Simulation summary

PBEsol run on orthorhombic nickel monogermanide(110) slab, thickness t = 7.2 Å finished: work function = 4.5 eV
mBEEF run on CrMo2VN4(11-20) slab [P-6m2], thickness t = 6.9 Å finished: work function = 4.1 eV
HSE12s run on Sc4RhPt2Zn [R-3m], (10-10) surface, 5.3 Å film finished: work function = 3.4 eV
PBEsol run on NiTaSi(10-11) slab [R-3m], thickness t = 9.9 Å finished: work function = 4.8 eV